Computed values

| Crystal | System | Theory | Remark | Result |
|---|---|---|---|---|
| CHCHCCHCHCHC/Rh(100) | - | rev-vdW-DF2 | this method missed its lab check | formation energy relative to CH₄(g) and H₂(g) 5.71 eV |
| oxygen interstitial defect in amorphous In-Ga-Zn oxide of metal composition In:Ga:Zn = 1:2:1 | at a site where it rests at charge 0 as a peroxide ion, with O bonded to Ga at 1.87 Å, Zn at 2.22 Å, and O bonded to Zn at 1.96 Å, In at 2.15 Å, Fermi level at the conduction band minimum, against ½O2 | HSE06 | a learned potential made the glass; not checked against measurements, and a related check on crystals missed; one site in one model; includes a lasting rearrangement of the glass | formation energy in charge state -2 -1.12 eV |
| interstitial hydrogen near the Si₂N₂O/Si(001) heterointerface | 4.5 Å into the amorphous Si2N2O from interface 2, bonded to 1 N at charge +1, bonded to 1 N at charge -1, Fermi level at the VBM of Si, against H2 molecules | HSE06 | one site in one model; not checked against measurements | defect formation energy in charge state 0 2.63 eV |
| an O vacancy near the interface of amorphous Al2O3 on bixbyite In2O3(001) | 3.1 Å into the amorphous Al2O3 from interface 2, at a site bonded to 3 Al, Fermi level at the VBM of bixbyite In2O3, against O2 molecules | HISS | one site in one model; not checked against measurements | defect formation energy in charge state +1 2.50 eV; defect formation energy in charge state 0 6.56 eV |
| single O vacancy near where Al₂O₃ meets the In-terminated (001) face of InP | 5.8 Å into the amorphous Al2O3 from interface 1, the upper cation-terminated (001) face of InP against Al2O3, at a site bonded to 3 Al, Fermi level at the VBM of InP, against O2 molecules | r2SCAN | one site in one model; not checked against measurements | defect formation energy in charge state +1 5.05 eV; defect formation energy in charge state 0 6.78 eV |
| N_O centre near the interface of Al₂O₃-capped GaN(0001) | 4.6 Å into the amorphous Al2O3 from interface 2, the N face, (000-1), of GaN against Al2O3, at a site bonded to 3 Al, Fermi level at the VBM of GaN, against N2 molecules and O2 molecules | HSE06 | one site in one model; not checked against measurements | defect formation energy in charge state +1 4.08 eV; defect formation energy in charge state 0 5.04 eV; defect formation energy in charge state -1 6.75 eV |
| SiH2CH3 adsorbed on Si-terminated CoSi2(111) precovered with 5.4 CH3 per nm² | 1.12 nm² cell | rev-vdW-DF2 | this method missed its lab check on clean surfaces; the surface itself rearranges | formation energy w.r.t. CH₄(g) + SiH₄(g) + H₂(g) -0.53 eV; adsorption energy difference from the bare surface (positive if weaker) 0.10 eV |
| atomic H adsorbed on Ru(0001) precovered with 1.9 hfac per nm² | 1.59 nm² cell, hfac: hexafluoroacetylacetonate | rev-vdW-DF2 | this method missed its lab check on clean surfaces | formation energy relative to H₂(g) -0.70 eV |
| N(CH₃)₂ on (110)-oriented tetragonal MoSi₂ with a mixed Mo/Si terminating layer | - | RPBE//rev-vdW-DF2 | the same calculation in rev-vdW-DF2 missed its lab check | formation energy w.r.t. CH₄(g) + NH₃(g) + H₂(g) 2.19 eV |
| interstitial Si near the interface of Si4O5N2 on Si(001) | 1.6 Å into the Si from interface 1, bonded to 5 Si at charge +2, bonded to 4 Si at charge -1, Fermi level at the VBM of Si, against Si | HSE06 | one site in one model; the defect moves or rebonds away from this site; its depth differs with its charge; not checked against measurements | defect formation energy in charge state +2 2.83 eV |
| SiH₃SiH₂ adsorbed on the O-precovered (12.9 nm⁻²), Si-terminated (112) surface of tetragonal WSi₂ | supercell area of 1.24 nm² | r²SCAN+rVV10//rev-vdW-DF2 | the same calculation in rev-vdW-DF2 missed its lab check on clean surfaces; the surface itself rearranges; may include a further rebuilding of the surface | formation energy relative to SiH₄(g) and H₂(g) -0.23 eV; adsorption energy difference from the bare surface (positive if weaker) 0.78 eV |
| CNH₂* on Al/Ru-terminated RuAl(110) | - | optB88-vdW//rev-vdW-DF2 | the same calculation in rev-vdW-DF2 missed its lab check | formation energy w.r.t. CH₄(g) + NH₃(g) + H₂(g) 0.62 eV |